Formula & Space group & Functional & Result \\
\hline
monoclinic Ag3 Br2 Cl6 W1 & C2/m, monoclinic & r2SCAN meta-GGA & mean spins with what they induce (W) 0.99 μB \\
EuNiGe & P21/c & r2SCAN+U & mean spins with what they induce (Eu) 7.03 μB \\